{"formula": "MoFe4Pt", "sg": "F-43m, no. 216", "case": "neutral vacant Mo site (Vac_Mo), pure-element reservoirs, 24-atom supercell", "xc": "r²SCAN", "remark": "doubtful", "E_form [eV]": 2.35}
{"formula": "CsBe2I5", "sg": "C2, no. 5", "case": "neutral vacant Be site (Vac_Be), pure-element reservoirs, 32-atom supercell", "xc": "HSE", "remark": "doubtful: it includes the strain energy of another functional's geometry", "E_form [eV]": 3.15}
{"formula": "K2CuIrH6", "sg": "P-3m1", "case": "neutral Ir vacancy, 60-atom cell, from the pure elements", "xc": "r2SCAN+D3(BJ)-ATM", "remark": "doubtful: the cell's symmetry or starting geometry may have kept it from a lower structure", "E_form [eV]": 5.27}
{"formula": "Ta3NbC", "sg": "P-1, no. 2", "case": "neutral vacant Ta site (Vac_Ta) (site 2 of 3), pure-element reservoirs, 30-atom supercell", "xc": "GGA-PBEsol", "E_form [eV]": 4.43}
{"formula": "TiTa3O6", "sg": "R-3, no. 148", "case": "neutral H in an interstitial position (H_i), pure-element reservoirs, 40-atom supercell", "xc": "HSE", "remark": "doubtful: it includes the strain energy of another functional's geometry", "E_form [eV]": 0.09}
{"formula": "Sc3SeS2", "sg": "Immm", "case": "neutral Sc vacancy (site 2 of 2), 30-atom cell, from the pure elements", "xc": "MACE-MPA-0 (machine-learned potential)", "E_form [eV]": 0.87}
{"formula": "HfSn3S7Se", "sg": "Cm", "case": "neutral Sn vacancy (next to 4 S and 2 Se), 24-atom cell, from the pure elements", "xc": "rVV10", "E_form [eV]": 2.94}
{"formula": "Rb2CaZn2S4", "sg": "C2/m, no. 12", "case": "neutral vacant S site (Vac_S) (3-fold site), pure-element reservoirs, 36-atom supercell", "xc": "HSE", "remark": "doubtful: it includes the strain energy of another functional's geometry", "E_form [eV]": 3.50}
{"formula": "Al5As3Sb2", "sg": "R3m", "case": "neutral As-on-Al antisite (site 5 of 5), 40-atom cell, from the pure elements", "xc": "r²SCAN", "E_form [eV]": 2.23}
{"formula": "LaRhPdSi2", "sg": "I-4m2, no. 119", "case": "neutral Rh-on-Si antisite (Rh_Si), pure-element reservoirs, 25-atom supercell", "xc": "PET-MAD-S 1.6 (machine-learned potential)", "E_form [eV]": 0.86}
{"formula": "YSc2GaN", "sg": "P4/mmm, no. 123", "case": "neutral Y-on-Sc antisite (Y_Sc), pure-element reservoirs, 30-atom supercell", "xc": "HSE", "remark": "doubtful: it includes the strain energy of another functional's geometry", "E_form [eV]": 0.37}
{"formula": "TaNbMoAl9", "sg": "Cm, no. 8", "case": "neutral vacant Al site (Vac_Al) (next to 8 Al, 3 Mo and 1 Ta), pure-element reservoirs, 36-atom supercell", "xc": "GGA-PBEsol", "E_form [eV]": 1.35}
{"formula": "MgAuF5", "sg": "P-1", "case": "neutral Au vacancy, 28-atom cell, from the pure elements", "xc": "SevenNet-0 (machine-learned potential)", "E_form [eV]": 5.13}
{"formula": "CsRbAg2ZrTe4", "sg": "P2, no. 3", "case": "neutral vacant Ag site (Vac_Ag) (site 2 of 2), pure-element reservoirs, 36-atom supercell", "xc": "r2SCAN+rVV10", "E_form [eV]": 1.28}
{"formula": "Sr4Pd5Zn3", "sg": "P-6m2, no. 187", "case": "neutral Ar in an interstitial position (Ar_i), pure-element reservoirs, 36-atom supercell", "xc": "OFR2", "remark": "doubtful: it includes the strain energy of another functional's geometry", "E_form [eV]": 2.69}
{"formula": "LiAgCl2", "sg": "I-42d, no. 122", "case": "neutral Li-on-Ag antisite (Li_Ag), pure-element reservoirs, 32-atom supercell", "xc": "r²SCAN", "E_form [eV]": -2.89}